Calculated properties

crystal & space group & case & theory & remark & formation energy per atom [eV atom⁻¹] & experiment \\
\hline
ordered NbS$_{1.5}$Se$_{0.5}$ & P3m1 & - & optB88-vdW & - & -1.16 & - \\
O$_2$SnZn & P4mm & - & PBE+D3(BJ) & - & -1.15 & - \\
MoSSe$_3$V & P3m1 & - & r²SCAN & doubtful: it includes the strain energy of another functional's geometry & -0.84 & - \\
AsSbSe$_2$Te & R3m & - & optB88-vdW & - & -0.10 & - \\
GaLi$_3$ & Fm-3m & - & GGA-PBEsol & - & -0.21 & - \\
MgZn2Te3 & P3m1 & - & MACE-MPA-0+D3(BJ) (machine-learned potential) & - & -0.51 & - \\
GeS$_4$Y$_2$ & I-4m2 & - & LDA & doubtful: it includes the strain energy of another functional's geometry & -1.62 & - \\
ordered PtNiGe$_{0.5}$Si$_{1.5}$ & Pm & - & r²SCAN & doubtful: it includes the strain energy of another functional's geometry & -0.51 & - \\
CaCdS$_3$Zn & P3m1 & - & PBEsol+D3 & - & -1.13 & - \\
CrS$_4$V & P2/m & - & PBE+D3(BJ) & - & -0.84 & - \\
Ru2IrNi & P3m1 & - & WC & - & 0.03 & - \\
MoSe$_8$SnZr$_2$ & P2/m & - & r²SCAN & doubtful: it includes the strain energy of another functional's geometry & -0.95 & - \\
ordered In$_{0.5}$Al$_{0.5}$As$_{0.5}$Sb$_{0.5}$ & Pmm2 & - & GGA-PBEsol & - & 0.05 & - \\
C$_7$Hf$_6$Ta & R-3m & - & GGA-PBE & - & -0.97 & - \\
Nb6AlBi & Pm-3 & - & GGA-PBEsol & - & -0.09 & - \\
BInN$_2$ & P3m1 & - & PET-OMat-S (machine-learned potential) & - & 0.14 & - \\
cinnabar CdTe & P3121 & - & MACE-MPA-0 (machine-learned potential) & - & -0.39 & CdTe (F-43m): formation enthalpy = -92 kJ/mol (298 K) \\
Bi$_2$Sb$_4$SeTe$_8$ & Cm & - & PBE+D3(BJ) & - & -0.17 & - \\
BrClCsIPb & Pmmm & - & PET-MAD-S 1.6 (machine-learned potential) & - & -1.56 & - \\
GeS$_7$Sb$_2$Sc$_2$ & P-3m1 & - & rev-vdW-DF2 & - & -1.03 & - \\
CdO$_6$Rb$_2$SSe & R-3m & ordering with R-3m symmetry, 0% of pairs unlike & MACE-MPA-0+D3(BJ) (machine-learned potential) & - & -1.63 & - \\
CaCu3Sn4O12 & Im-3 & - & MACE-MPA-0 (machine-learned potential) & - & -1.57 & - \\
MoN$_3$NbTi & Imm2 & - & GGA-PBE & - & -0.98 & - \\
C$_6$Si$_5$Ta & Pm & - & GGA-PBE & - & -0.07 & - \\